Calculated properties

Q: What does HSE12 give for Y$_2$S$_3$ (P$\bar{3}$m1, #164) (remark: without LO-TO splitting)?
A: The maximum zone-center phonon frequency (no LO-TO splitting) is 312 1/cm.

Task: estimate the MACE-MPA-0 (machine-learned potential) result for Zn4InGaO7 (P63/mmc) (+2.4% biaxial strain in the (0001) plane, other dimensions held).
Answer: strain energy 13.00 meV per atom and average in-plane normal stress (+ tensile, − compressive) 6.657 GPa

Q: What does HSE06 hybrid DFT give for SnGe$_8$Pb$_3$ (Pmm2, #25) (1 GPa)?
A: The N(E) within ~0.4 eV of E$_F$ is 0.114 states/eV per atom.

Q: What does HSE06+D3(BJ) give for InSeF (C2/m, #12)?
A: The bulk modulus K is 32 GPa.

Task: estimate the GGA-PBEsol result for BiInSb$_2$Te$_6$ (Imm2, #44).
Answer: ΔE$_f$ -0.1 eV/atom

Task: estimate the PET-MAD-S 1.6 (machine-learned potential) result for SiGe (P3m1) (+1.5% biaxial strain in the (0001) plane).
Answer: lowest optical-branch frequency at the BZ center (negative for an imaginary mode) 57.13 1/cm

Q: What does GGA-PBEsol give for Rb$_2$CdZnF$_6$ (Fm$\bar{3}$m, #225)?
A: The static dielectric constant κ is 10.

Q: What does MACE-MPA-0 (machine-learned potential) give for CdSiGeO$_5$ (C2/c, #15)?
A: The average volume per atom is 11 Å3/atom.